DFT results

tetragonal hafnia
functional: vdW-DF-cx
calculated smallest direct gap: 4.645 eV
observed: HfO2 (phase not stated): smallest direct gap = 5.9 eV

FeNiB2 (Pmn21), (010) surface, 15.3 Å film
functional: DFT (PBEsol)
remark: doubtful
work function: 4.52 eV

Sb4SeTe5 (P1), neutral Sb vacancy (site 1 of 4), 30-atom cell, from the pure elements
functional: DFT-LDA
remark: doubtful: it includes the strain energy of another functional's geometry
energy of formation: 1.51 eV

L11 CuPt (R-3m)
functional: PW91
remark: doubtful: it includes the strain energy of another functional's geometry
ΔE<sub>f</sub>: -0.17 eV/atom

Pb6S5Se (P-3m1)
functional: DFT (PBEsol)
a-axis length: 4.195 Å
cell length c: 20.57 Å
theoretical density: 7.850 g/cm3
average distance from each atom to its closest neighbor: 2.961 Å
closest atom–atom distance: 2.952 Å

CGe<sub>2</sub>OS (Cc)
functional: DFT-LDA
calculated bandgap: 1.39 eV

1T-tin disulfide
functional: optB88-vdW
ΔE<sub>f</sub>: -0.48 eV/atom
observed: formation enthalpy = -167 kJ/mol (298 K)

Li<sub>5</sub>Mg (P-62m), (10-10) face, t<sub>film</sub> = 18.3 Å
functional: RPBE
remark: doubtful: it includes the strain energy of another functional's geometry
surface formation energy: 0.55 J/m^2